Simulation summary

monoclinic ZrO2 [P21/c], Ca on Zr's site, charge -1, spin 1/2, about C1 symmetry, nucleus: Zr with 7 O at 2.05 to 2.26 Å, 4.77 Å from the atom with the most spin by PBEsol on HSE06 geometries (remark: this charge is never the stable one; the isotropic part lacks core polarization) → ⁹¹Zr anisotropic hyperfine coupling constant b (A∥ = a + 2b) -1.06 MHz